First-principles data

When ordered Zr0.5Ti0.5Cl4 [No. 3] (at the lattice parameters of HfZrCl8) is calculated with PBE+D3(BJ), the lowest ω_opt(Γ) (< 0 if imaginary) is 35.77 cm^-1, the mean electronic dielectric constant ε∞ is 3.479 and the directionally averaged long-wavelength refractive index is 1.865.

We ran PET-OMat-S (machine-learned potential) on Al6Pt3Ir [No. 156] and found that its lowest ω_opt(Γ) (< 0 if imaginary) is 65.83 cm^-1.

When niobium phosphide [No. 109] (biaxial ε∥ = -3%, (110) plane) is calculated with DFT-PBE, the lowest ω_opt(Γ) (< 0 if imaginary) is 182.0 cm^-1.

We ran MACE-MPA-0 (machine-learned potential) on Ni3PdSi4 [No. 38] and found that its lowest ω_opt(Γ) (< 0 if imaginary) is 112.9 cm^-1.

We ran DFT-PBEsol on Heusler MnRu2Si [Fm-3m] and found that its lowest ω_opt(Γ) (< 0 if imaginary) is 210.2 cm^-1.

We ran DFT-PBEsol on ordered Mg0.5Zn0.5O [No. 8] (at 12 GPa) and found that its lowest ω_opt(Γ) (< 0 if imaginary) is 99.34 cm^-1.

We ran MACE-MPA-0 (machine-learned potential) on Pd3Au2CuSn2 [Pmm2] and found that its lowest ω_opt(Γ) (< 0 if imaginary) is 45.42 cm^-1.

We ran DFT-PBE on ordered Hg0.5Zn0.5Se [No. 160] and found that its lowest ω_opt(Γ) (< 0 if imaginary) is 25.75 cm^-1.

When Li3SrScTe4 [P-43m] is calculated with DFT-PBE, the lowest ω_opt(Γ) (< 0 if imaginary) is 43.11 cm^-1, the mean electronic dielectric constant ε∞ is 5.415, the directionally averaged long-wavelength refractive index is 2.327 and the Δn (ne − no) is 0.000.

When Ti2CO2 [No. 119] is calculated with DFT-PBEsol, the lowest ω_opt(Γ) (< 0 if imaginary) is 165.9 cm^-1.

We ran DFT-PBE on La2RuAlO6 [P4/mmm] and found that its lowest ω_opt(Γ) (< 0 if imaginary) is -188.1 cm^-1.

When hexagonal close-packed palladium is calculated with PET-MAD-S 1.6 (machine-learned potential), the lowest ω_opt(Γ) (< 0 if imaginary) is 71.38 cm^-1.